DFT results

* SiO2 on the Si3N4 substrate in model 2, N atom (bonded to 2 Si at 1.62 to 1.63 Å with an angle of 127°; 0.0 Å from the defect's centre; 5.1 Å into the amorphous Si3N4 from the interface) at an N dangling bond (backed by two Si) (charge -1; 5.1 Å into the amorphous Si3N4 from the interface) in a stack: PBEsol ΔSCF on HSE06 geometries (remark: atoms' shifts narrowly missed their lab check; one small model of the interface) core-level N 1s binding-energy shift (relative to the mean line inside the amorphous Si3N4 without the defect) -2.66 eV, initial-state part of the N 1s shift (relative to the mean line inside the amorphous Si3N4 without the defect) -2.55 eV, final-state (screening) part of the N 1s shift (relative to the mean line inside the amorphous Si3N4 without the defect) -0.11 eV
* wurtzite Al0.67Sc0.33N co-doped with Ti on 2.08% of cation sites and C on 2.08% of anion sites, no applied stress, one SQS realization with cell contents Al31Sc16TiCN47: DFT-PBEsol (remark: the same calculation in r2SCAN+rVV10 missed its lab check) optical permittivity perpendicular to c 5.57, optical permittivity along c 5.89
* CH3CNCH3* → CH3NCCH2* + H* on Al/Ni-terminated NiAl(110): optB88-vdW//rev-vdW-DF2 (remark: the same calculation in rev-vdW-DF2 missed its lab check) activation barrier from the adsorbed reactant 1.06 eV
* Al–Ge co-doped polar o-phase ZrO2 (Pca2_1) with Al on 6.25% and Ge on 3.12% of cation sites, compensated by vacancies on 1.56% of O sites, no applied stress, one SQS realization with cell contents Zr29Al2GeO63: DFT-PBEsol (remark: not checked against measurements; the polar phase is strongly distorted) lattice constant a 5.246 Å, lattice constant b 5.016 Å, lattice constant c 5.055 Å
* gaseous VCl3(NHMe), name: trichloro(methylamido)vanadium: r2SCAN-D4//ωB97X-D3(BJ) (remark: not checked against measurements) vertical electron affinity 1.99 eV, adiabatic electron affinity 2.54 eV, anion vertical detachment energy 2.89 eV
* 4H-SiC (P63mc) doped with 3.8×10²⁰ cm⁻³ As (0.781% of the Si sublattice), neutral dopant in a periodic supercell, quasi-cubic site with 4 C neighbors, undoped r2SCAN lattice parameters, 3m site symmetry, without SOC: TASK on r2SCAN geometries (remark: not checked against measurements; another form is close in energy, and other methods may prefer it) Fermi level above the conduction band edge (undoped host with as many electrons in jellium) 0.246 eV
* gas-phase reaction BMe2(OtBu) → BMe(OtBu) + Me: PBE0-D3(BJ) B-C distance to the leaving ligand in the reactant 1.580 Å, total Wiberg-Mayer bond order to the leaving ligand 0.99, relaxed force constant of the bond that breaks 348 N/m, Bader charge on the leaving ligand in the reactant -0.67 e, electronic dissociation energy to unrelaxed fragments 473 kJ/mol
* the gas-phase ligand exchange GeH4 + SiH3N(CH3)2 → GeH3N(CH3)2 + SiH4: CCSD(T)//ωB97X-D3(BJ) (remark: not checked against measurements) reaction enthalpy at 298 K 41.5 kJ/mol
* reaction SiN(C(CH3)(NCH(CH3)2))(CH(CH3)2)* → iPr-amd* + Si* on Co/Si-terminated CoSi(100), iPr-amd: N,N'-diisopropylacetamidinate: optB88-vdW//rev-vdW-DF2 (remark: the same calculation in rev-vdW-DF2 missed its lab check; no saddle, as the path falls straight to the products) energy of the proposed path's top above the adsorbed reactant 0.13 eV
* clean α-Al2O3(0001) surface, Ge atom (in Cl3Ge; bonded to 3 Cl, and to O of the surface) of reacted GeCl4 (split into Cl3Ge (on Al and O) and Cl (on Al)), at a coverage of 0.73/nm²: r2SCAN ΔSCF on r2SCAN+rVV10 geometries (remark: its lab check passed, but had no case like this; a 3p hole stands in for the 3d one; other products may be lower; less sure, as electrons probably drifted into a level that the hole pulls down) core-level Ge 3d5/2 binding energy (from the vacuum level of the adsorbate-free surface, calibrated to one measured line) 38.11 eV
* (101) face of alpha-cristobalite SiO2 carrying 4.9 hydroxyls per square nanometre as single silanols, W atom (in Cl3HOW; bonded to O and 3 Cl, and to 2 O of the surface) of the adsorbed product of the step O-WCl4* + H2O → O-WCl3(OH)* + HCl (earlier: WCl5 binds at O-H and loses Cl as HCl), at a coverage of 0.61/nm²: PBEsol ΔSCF on r2SCAN+rVV10 geometries (remark: its lab check passed, but had no case like this; its calibration, in a metal, may not carry over; the product may have lower forms; about the mean of a spin-split line; functionals disagree widely; less sure for a transition metal in a compound) core-level W 4f7/2 binding energy (from the vacuum level of the adsorbate-free surface, calibrated to one measured line) 40.68 eV
* 3C-silicon carbide, molybdenum substitutional on silicon: hybrid DFT (HSE06) zero phonon line (hole capture at charge 0) 1.28 eV, relaxation energy (hole capture at charge 0) 0.31 eV, mean phonon energy (hole capture at charge 0) 93 meV, lower bound on the Huang Rhys factor (hole capture at charge 0) 3.3, classical barrier to nonradiative capture (hole capture at charge 0) 0.76 eV, emission peak if radiative (hole capture at charge 0) 0.97 eV